Formula	Space group	Functional	Remark	Calculated minimum vertical band gap [eV]
InCuSi2O6	R32	HSE06	doubtful	1.762